crystal  symmetry  case  theory  remark  result
rhombohedral Ca4Ag3Bi  R-3m, #166  V_{Ca}⁰ defect (next to 7 Ag, 1 Bi and 6 Ca), 32-atom cell  TM  -  density of states N(E) averaged over approximately EF ± 0.4 eV 0.482 states/eV per atom
tetragonal MoPd9Ag2  P4/mmm, #123  Cd_{Ag} defect, 1 in 4  OFR2  -  density of states N(E) averaged over approximately EF ± 0.4 eV 0.949 states/eV per atom
orthorhombic La2ScZn3Ga4  C222, #21  Au_{Zn} defect (4-fold site), 1 in 9  PBEsol  -  density of states N(E) averaged over approximately EF ± 0.4 eV 0.467 states/eV per atom
monoclinic Rh16PbGe11Si4  Cm, #8  -  PBEsol  -  density of states N(E) averaged over approximately EF ± 0.4 eV 0.433 states/eV per atom
Sr2Rh3AgSb4  P-4m2  neutral Sr vacancy, 30-atom cell  HSE06  -  density of states N(E) averaged over approximately EF ± 0.4 eV 0.451 states/eV per atom
Hf2Ge  P-62m  Zr substituting for Hf (11-fold site), 1 in 18  r2SCAN+SOC  -  density of states N(E) averaged over approximately EF ± 0.4 eV 0.470 states/eV per atom
monoclinic Hf2ZrC3  C2/m, #12  V_{C}⁰ defect (next to 3 Hf and 3 Zr), 24-atom cell  r2SCAN-L  -  density of states N(E) averaged over approximately EF ± 0.4 eV 0.203 states/eV per atom
tetragonal Ca2Au4Zn3Sn  P-4m2, #115  Ca_{Zn}⁰ defect (5-fold site), 30-atom cell  HSE06  -  density of states N(E) averaged over approximately EF ± 0.4 eV 0.322 states/eV per atom
monoclinic CaY2ZrP4  P2/m, #10  -  vdW-DF3-opt2  -  density of states N(E) averaged over approximately EF ± 0.4 eV 0.174 states/eV per atom
rhombohedral WSi4C5  R3m, #160  -  HSE06  -  density of states N(E) averaged over approximately EF ± 0.4 eV 0.185 states/eV per atom
monoclinic Ca2Co3O8  C2/m, #12  Ru_{Co} defect (site 1 of 2), 1 in 6  mTASK  -  density of states N(E) averaged over approximately EF ± 0.4 eV 0.238 states/eV per atom; DOS spin polarization near EF -34.59 %; cell spin magnetic moment 22.95 μB; highest spin moment of any atom 3.290 μB
CaRh2GaSi  I4mm  Zn substituting for Si, 1 in 5  BLYP  -  density of states N(E) averaged over approximately EF ± 0.4 eV 0.408 states/eV per atom
cubic BaFeO3  -  Zr_{Ba} defect, 1 in 8  r2SCAN  -  density of states N(E) averaged over approximately EF ± 0.4 eV 0.226 states/eV per atom; cell spin magnetic moment 32.62 μB; highest spin moment of any atom 3.548 μB
tetragonal ZnBa2CuO4  P4/mmm, #123  -  r2SCAN  -  density of states N(E) averaged over approximately EF ± 0.4 eV 0.097 states/eV per atom
rhombohedral YSc2Pd4In  R-3m, #166  Hf_{Y} defect, 1 in 4  mBEEF  -  density of states N(E) averaged over approximately EF ± 0.4 eV 0.540 states/eV per atom
tetragonal Mn3Ge  I4/mmm, #139  Ni_{Mn} defect (site 1 of 2), 1 in 24  PBEsol  -  density of states N(E) averaged over approximately EF ± 0.4 eV 0.743 states/eV per atom; DOS spin polarization near EF -27.17 %; cell spin magnetic moment 9.472 μB; highest spin moment of any atom 2.666 μB
RuPt4Pd3  I4/mmm  neutral Pd vacancy (next to 8 Pt and 4 Ru), 32-atom cell  PBEsol  -  density of states N(E) averaged over approximately EF ± 0.4 eV 1.356 states/eV per atom
triclinic Ba5Mg4In4  P-1, #2  -  PBEsol  -  density of states N(E) averaged over approximately EF ± 0.4 eV 0.818 states/eV per atom
tetragonal BaSrMg2Si2  P4mm, #99  V_{Ba}⁰ defect, 24-atom cell  PBEsol  -  density of states N(E) averaged over approximately EF ± 0.4 eV 0.397 states/eV per atom
monoclinic LaYNi2Ge4  C2, #5  Sb_{Ge} defect (site 1 of 4), 1 in 16  PBEsol  -  density of states N(E) averaged over approximately EF ± 0.4 eV 0.420 states/eV per atom
orthorhombic TaMoWReSe8  Pmm2, #25  -  HSE06+D3(BJ)  doubtful: the cells may be in different spin or electronic states, so their differences needn't come from the stated change  density of states N(E) averaged over approximately EF ± 0.4 eV 0.271 states/eV per atom
rhombohedral SrMo6Se8  R-3, #148  Ti_{Mo} defect, 1 in 12  HSE06  doubtful: the average over energy may be far from the value at the Fermi level itself, and can even change the other way  density of states N(E) averaged over approximately EF ± 0.4 eV 0.170 states/eV per atom
orthorhombic Ta4Mo3Ir  Pmmm, #47  V_{Ta}⁰ defect (next to 8 Mo), 32-atom cell  SG4  -  density of states N(E) averaged over approximately EF ± 0.4 eV 0.678 states/eV per atom
HfVS2Se2  -  neutral S vacancy (next to 1 Hf and 2 V) in a sheet, 36-atom cell  optPBE-vdW  -  density of states N(E) averaged over approximately EF ± 0.4 eV 0.410 states/eV per atom; DOS spin polarization near EF 53.92 %; cell spin magnetic moment 7.984 μB; highest spin moment of any atom 1.427 μB
Sc3SeS2  C2/m  -  PBEsol  -  density of states N(E) averaged over approximately EF ± 0.4 eV 0.538 states/eV per atom
RuCoAl  F-43m  neutral Al vacancy, 24-atom cell  PBEsol  -  density of states N(E) averaged over approximately EF ± 0.4 eV 1.297 states/eV per atom; DOS spin polarization near EF 2.19 %; cell spin magnetic moment 3.748 μB; highest spin moment of any atom 1.702 μB
Y6As2PS3  P-1  neutral Y vacancy (next to 3 As and 3 S), 36-atom cell  r2SCAN+SOC  -  density of states N(E) averaged over approximately EF ± 0.4 eV 0.257 states/eV per atom
tetragonal Ca2Pt4Al3Si  P-4m2, #115  -  PBEsol  -  density of states N(E) averaged over approximately EF ± 0.4 eV 0.457 states/eV per atom
trigonal TaNb3W2C3  P3m1, #156  W_{Nb}⁰ defect (site 3 of 3), 36-atom cell  r2SCAN  -  density of states N(E) averaged over approximately EF ± 0.4 eV 0.364 states/eV per atom
rhombohedral V6Nb  R-3, #148  -  v2-sregTM  -  density of states N(E) averaged over approximately EF ± 0.4 eV 1.546 states/eV per atom
cubic Rh3Sn  Pm-3m, #221  Sb_{Sn} defect, 1 in 8  mTASK  -  density of states N(E) averaged over approximately EF ± 0.4 eV 0.861 states/eV per atom
orthorhombic Mg5Sc6Al  Cmmm, #65  -  PBEsol  -  density of states N(E) averaged over approximately EF ± 0.4 eV 0.980 states/eV per atom